## Na3TaF8 [C2/c, monoclinic], hole carriers
HSE06+SOC results
remark: The holes are so heavy that they may hop rather than move in bands, which the calculation assumes
Seebeck coefficient at 600 K (doping 1e+18 per cm³): 829 μV/K
Seebeck coefficient at 600 K (doping 1e+19 per cm³): 631 μV/K
Seebeck coefficient at 600 K (doping 1e+20 per cm³): 432 μV/K
Seebeck coefficient at 600 K (doping 1e+21 per cm³): 232 μV/K

## OII-HfO2
DFT (r2SCAN) results
rms displacement along one axis at 0 K (Hf): 0.027 Å
rms displacement along one axis at 0 K (O): 0.051 Å